Calculated properties

compound; case; functional; remark; A_iso(¹⁷⁷Hf) [MHz]; axial hyperfine constant b of hafnium-177 with A∥ = a + 2b [MHz]
baddeleyite-type HfO₂; (Mg_Hf–Vac_O) defect complex, charge +1, spin 1/2, on the O site with 3 Hf at a mean 2.08 Å, about C1 symmetry, nucleus: Hf with 7 O at 2.08 to 2.29 Å, 3.88 Å from the atom with the most spin; PBEsol on HSE06 geometries; "this charge is never the stable one; the isotropic part lacks core polarization"; -3.70; -0.12